Simulation summary

1. hexagonal GaRh2Pa [P6_3/mmc]: r²SCAN net moment 0.00 μB per atom
2. Y$_{2}$V$_{2}$O$_{3}$Se$_{2}$ [I4/mmm], double counting: following, kelvin: 600: PBEsol+DMFT at 600 K magnetic ions' share of the states at the poorer edge of that gap 77 %